amorphous 50.4Al2O3–34.6BaO–15SiO2 (mol%) / r2SCAN (remark: a learned potential made the glass) / static dielectric constant 9.488
amorphous 46.4In2O3-35.5Ga2O3-18.2ZnO (mol%) / r2SCAN (remark: a learned potential made the glass) / static dielectric constant 14.226
a-As36Ga19Se45 / r2SCAN (remark: a learned potential made the glass) / static dielectric constant 13.653
a-In13Ge10Se61Te16 / r2SCAN+rVV10 (remark: a learned potential made the glass) / static dielectric constant 17.3
amorphous In80Si20 oxide / r2SCAN (remark: a learned potential made the glass) / static dielectric constant 14.602
a-Ge34As33Se33 / r2SCAN (remark: a learned potential made the glass) / static dielectric constant 16.580
amorphous 67In2O3-26.1GeO2-7Al2O3 (mol%) / r2SCAN (remark: a learned potential made the glass) / static dielectric constant 14.088
a-As29Se44Te27 / r2SCAN (remark: a learned potential made the glass) / static dielectric constant 16.147